Computed values

clean (010) face of orthorhombic NiSi (Pnma, shortest axis b), surface Ni atom (bonded to 5 Si, and to C of the adsorbate; 0.2 Å above the adsorbate-free surface's top heavy atom) beside reacted Mo(CO)6 (split into C5MoO5 (on Ni and Si) and CO (on Ni)), adsorbate coverage of 0.89 per nm²
functional: r2SCAN+rVV10
remark: the thin slab distorts; the surface is metastable, as it has a lower form; other products may be lower
shortest bond length Ni-Si: 2.35 Å
longest bond length Ni-Si: 2.61 Å
bond length Ni-C (to the adsorbate): 1.78 Å